Computed values

Compound & Symmetry & System & Theory & Remark & net spin moment [Bohr magnetons per atom] & experimental value \\
\hline
iron nickel boride Fe$_{3}$NiB$_{2}$ & Fmm2 & (1 1 0) surface plane, film thickness 5.3 Å & PBE & - & 1.08 & - \\
intermetallic MnCoAl$_{2}$ & P4/mmm & (1 1 0) surface plane, film thickness 5.9 Å & PBE & - & 0.83 & - \\
B2 HfCo & - & (1 1 0) surface plane, film thickness 4.4 Å & PBEsol & doubtful & 0.00 & - \\
intermetallic Fe$_{2}$Co$_{5}$ & - & thin film exposing the (100) face, approximately 8 Å thick, {310} in cubic notation, with ruthenium replacing the outermost iron & r2SCAN & - & 2.04 & - \\
titanium gallium chloride TiGaCl$_{6}$ & R3 & - & rVV10 & - & 0.12 & - \\
O3-potassium chromium disulfide & - & - & PBEsol & - & 0.75 & - \\
L21 CrCo$_{2}$Al & - & - & optB86b-vdW & - & 0.75 & saturation moment per atom 0.325 μB (approximate value, sample possibly site-disordered) \\
H$_{4}$MgMnO$_{4}$ & - & free-standing 2D crystal & r2SCAN & not the ground state & 0.50 & - \\
intermetallic CoNiCu & P3m1 & (11$\bar{2}$0) surface plane, film thickness 6.2 Å & PBEsol & - & 0.80 & - \\
FePt (iron platinum) & - & thin film exposing the (110) face, ~8 Å thick & PBE & - & 1.69 & - \\
MnBi$_{2}$P$_{2}$I$_{2}$ & R$\bar{3}$m & free-standing 2D crystal, 2 ML & LDA & - & 0.69 & - \\
CoFe & - & (010) film, about 8 Å thick ({110} on the underlying cubic axes), with Ru for the outermost Fe & PBEsol & - & 1.78 & - \\